Calculated properties

Formula & Space group & Functional & Calculated electronic band gap [eV] & lab value \\
\hline
Si & P43212 & HSE06@PBE & 1.7 & Si (Fd-3m): band gap = 1.11 eV (298 K) \\